Calculated properties

Formula & System & Method & Remark & Result \\
\hline
the reaction CH3NH2* → CH2NH2* + H* on Co(0001) & - & RPBE//rev-vdW-DF2 & - & activation barrier from the adsorbed reactant 1.21 eV; energy of the transition state relative to the gas-phase reactant 0.83 eV \\
reaction AlH3(N(CH3)3)* → AlH2(N(CH3)3)* + H* on Al-terminated RuAl(100) precovered with 22.3 Ru per nm² & 1.07 nm² of surface per periodic cell & rev-vdW-DF2 & this method missed its lab check on clean surfaces' barriers; a bond is so stretched that an adsorbate may be little more than its pieces; the program warned about an electronic state; a pose with a barely broken bond is lower; an adsorbed state may be short-lived; it may split as it lands; the layer is metastable & activation barrier from the adsorbed reactant 0.11 eV \\
the reaction cyclo[C(CHCH3)CHCHCHCHCH]* → cyclo[C(CHCH2)CHCHCHCHCH]* + H* on Mo(321) & - & rev-vdW-DF2 & this method missed its lab check & activation barrier from the adsorbed reactant 0.36 eV \\
dissociation of adsorbed CH$_{3}$ into adsorbed CH$_{2}$ and H on Rh(111) & - & optB88-vdW//rev-vdW-DF2 & the same calculation in rev-vdW-DF2 missed its lab check & activation barrier from the adsorbed reactant 0.46 eV \\
elementary step HCOOH* → CHOH* + O* on F-covered Ir(111) with 11.6 preadsorbed F atoms per nm² & 1.03 nm² of surface per periodic cell & RPBE//rev-vdW-DF2 & - & activation barrier from the adsorbed reactant 2.05 eV; reverse activation barrier from the separately adsorbed products 1.44 eV; energy of the transition state less that on the clean surface, both relative to the gas 0.15 eV \\
PH(ads) → H(ads) + P(ads) on δ-Ni$_{2}$Si(100) (Ni-terminated, cell axes b < a < c) & - & rev-vdW-DF2 & this method missed its lab check & activation barrier from the adsorbed reactant 0.10 eV \\
reaction Ru(cyclo[CCHCHCHCH])(Cp)* → Ru(Cp)* + cyclo[CCHCHCHCH]* on Ru(0001) & - & rev-vdW-DF2 & this method missed its lab check & activation barrier from the adsorbed reactant 0.79 eV \\
decomposition of chemisorbed or physisorbed HCHO to surface-bound HCO and H on Hf/N-terminated HfN(100) & - & RPBE//rev-vdW-DF2 & the program warned about an electronic state & activation barrier from the adsorbed reactant 1.15 eV; energy of the transition state relative to the gas-phase reactant -0.72 eV \\
reaction Al(CH3CH(CH2)CH3)3* → Al(CH3CH(CH2)CH3)2* + CH3CH(CH2)CH3* on Al-terminated Al3Ta(110) & - & RPBE//rev-vdW-DF2 & the reactant is unbound in this method, so this means little & activation barrier from the adsorbed reactant 0.04 eV \\
dissociation of adsorbed SiF$_{2}$(CH$_{3}$)$_{2}$ into adsorbed SiF(CH$_{3}$)$_{2}$ and F on W(110) & - & rev-vdW-DF2 & this method missed its lab check; DFT didn't follow the whole path & activation barrier from the adsorbed reactant 0.33 eV; energy of the transition state relative to the gas-phase reactant -0.10 eV \\
reaction Ti(CH3NCH2)* → Ti* + CH3NCH2* on Al-terminated γ-TiAl(110) & - & r²SCAN+rVV10//rev-vdW-DF2 & the same calculation in rev-vdW-DF2 missed its lab check; the surface itself rearranges; the energy of spin polarization is rev-vdW-DF2's; a much lower path may exist; the slab's lower magnetic state isn't used & activation barrier from the adsorbed reactant 1.94 eV \\
the reaction SiH2OC(CH3)(CHC(CH3)(O))* → SiHOC(CH3)(CHC(CH3)(O))* + H* on Ni(111) & - & r²SCAN+rVV10//rev-vdW-DF2 & the same calculation in rev-vdW-DF2 missed its lab check & activation barrier from the adsorbed reactant 0.03 eV \\
the reaction CH2CC* → CH2C* + C* on Mo/N-terminated β-Mo2N(001) & - & RPBE//rev-vdW-DF2 & the program warned about an electronic state & activation barrier from the adsorbed reactant 1.57 eV \\
formation of Mo(CO)₄* and CO* from Mo(CO)₅* on (101̄1)-oriented hexagonal MoSi₂ with a terminating Si layer & - & rev-vdW-DF2 & this method missed its lab check; the surface itself rearranges & activation barrier from the adsorbed reactant 0.35 eV \\
reaction cyclo[CH2CH2CHCHCH]* → CpH* + H* on Si/Ti-terminated C54-TiSi2(131) (axes a < b < c) & - & r²SCAN+rVV10//rev-vdW-DF2 & the same calculation in rev-vdW-DF2 missed its lab check & activation barrier from the adsorbed reactant 0.50 eV \\
scission of IrI* into Ir* and I* on an IrAl(110) surface exposing both Al and Ir & - & rev-vdW-DF2 & this method missed its lab check & activation barrier from the adsorbed reactant 0.34 eV \\
reaction cyclo[CH(SiH$_{2}$)CHCHCHCH]* → (Cp)* + SiH$_{2}$* on Si-terminated NiSi$_{2}$(111) & - & r²SCAN+rVV10//rev-vdW-DF2 & the same calculation in rev-vdW-DF2 missed its lab check & activation barrier from the adsorbed reactant 1.36 eV \\
decomposition of chemisorbed or physisorbed CHNH to surface-bound HCN and H on Al/Rh-terminated RhAl(110) & - & optB88-vdW//rev-vdW-DF2 & the same calculation in rev-vdW-DF2 missed its lab check; further bonds break past the saddle & activation barrier from the adsorbed reactant 1.52 eV \\
*SiCl$_{2}$F$_{2}$ → *SiCl$_{2}$F + *F on CoSi$_{2}$(111) (Si-terminated) & - & rev-vdW-DF2 & this method missed its lab check & activation barrier from the adsorbed reactant 1.10 eV; energy of the transition state relative to the gas-phase reactant 0.78 eV \\
surface reaction P2* → 2 P* over the Al-terminated (110) plane of Al$_{3}$Ti & - & rev-vdW-DF2 & this method missed its lab check & activation barrier from the adsorbed reactant 0.39 eV \\
breakdown of CHNH already adsorbed on Al-terminated θ-CuAl$_{2}$(001) into co-products CH* and NH* & - & RPBE//rev-vdW-DF2 & - & activation barrier from the adsorbed reactant 1.03 eV \\
dissociation of adsorbed SiBrN(CH$_{3}$)$_{2}$ into adsorbed N(CH$_{3}$)$_{2}$ and SiBr on the Si-terminated (112) surface of tetragonal WSi$_{2}$ & - & RPBE//rev-vdW-DF2 & - & activation barrier from the adsorbed reactant 0.04 eV \\
decomposition of chemisorbed or physisorbed CH$_{3}$N(CH$_{3}$)CH$_{2}$CN(CH$_{2}$)CH$_{3}$ to surface-bound CH$_{3}$N(CH$_{3}$)CH$_{2}$CN(CH)CH$_{3}$ and H on Al/Co-terminated CoAl(110) & - & optB88-vdW//rev-vdW-DF2 & the same calculation in rev-vdW-DF2 missed its lab check & activation barrier from the adsorbed reactant 0.38 eV \\
dissociation of adsorbed SiCl(CH$_{3}$)$_{3}$ into adsorbed Si(CH$_{3}$)$_{3}$ and Cl on Cu(111) & - & rev-vdW-DF2 & this method missed its lab check & activation barrier from the adsorbed reactant 1.00 eV; energy of the transition state relative to the gas-phase reactant 0.56 eV \\